DFT results

HZO (Pc), Sc<sub>Hf</sub>–H<sub>i</sub> pair, net spin 0 μB at charge 0 and 1 μB at charge -1 by HSE06 (remark: one charge is never the lowest (negative U); the host itself traps this carrier about as well) -> ε(0/-1) − E<sub>v</sub> 5.43 eV, E<sub>c</sub> − ε(0/-1) 0.19 eV
wurtzite AlN (P63mc), As on Al's site, net spin 0 μB at charge +2 and 1 μB at charge +1 by DD-r²SCAN (remark: one charge is never the lowest (negative U)) -> ε(+2/+1) − E<sub>v</sub> 4.11 eV, E<sub>c</sub> − ε(+2/+1) 2.53 eV
Al1 In1 P2 (P-4m2), point defect Si<sub>Al</sub> by HSE06 + a hydrogenic model with r²SCAN's band mass (remark: this method missed its lab check) -> ε(+1/0) − E<sub>v</sub> 2.22 eV, E<sub>c</sub> − ε(+1/0) 0.05 eV
B-niobium(V) oxide (C2/c), point defect Fe<sub>i</sub> by r²SCAN with HSE06 band edges (remark: a lower state may be missing; less sure for a partly filled d or f shell; the host's gap is unsure) -> ε(+3/+2) − E<sub>v</sub> 2.65 eV, E<sub>c</sub> − ε(+3/+2) 1.41 eV, ε(+2/+1) − E<sub>v</sub> 3.41 eV, E<sub>c</sub> − ε(+2/+1) 0.65 eV, ε(+1/0) − E<sub>v</sub> 3.72 eV, E<sub>c</sub> − ε(+1/0) 0.34 eV
GaAl3P4 (P-43m), Mn on Ga's site, an ordered alloy by DD-RSH-CAM (remark: less sure for a partly filled d or f shell; a charge may not be stable; this method missed its lab check) -> ε(+1/0) − E<sub>v</sub> 0.21 eV, E<sub>c</sub> − ε(+1/0) 2.25 eV, ε(0/-1) − E<sub>v</sub> 0.42 eV, E<sub>c</sub> − ε(0/-1) 2.04 eV
carbon (Fd-3m), point defect Pd<sub>C</sub>, net spin 1 μB at charge +1 and 2 μB at charge 0 by HISS (remark: the spin is unsure; this method missed its lab check) -> ε(+1/0) − E<sub>v</sub> 2.51 eV, E<sub>c</sub> − ε(+1/0) 3.51 eV
zinc-blende CdS (F-43m), Be on Cd's site by HSE06 (remark: a charge may not be stable) -> ε(+2/0) − E<sub>v</sub> 0.05 eV, E<sub>c</sub> − ε(+2/0) 2.06 eV
alpha-Al2O3 (R-3c), Tc on Al's site, net spin 2 μB at charge +2 and 3 μB at charge +1 by HISS (remark: this method missed its lab check) -> ε(+2/+1) − E<sub>v</sub> 1.28 eV, E<sub>c</sub> − ε(+2/+1) 8.16 eV